DFT-PBEsol run on SrLaPd2As2 (No. 44) (remark: doubtful) finished: energy of mixing from LaPdAs and SrPdAs in the P63/mmc structure = -6.612 meV/atom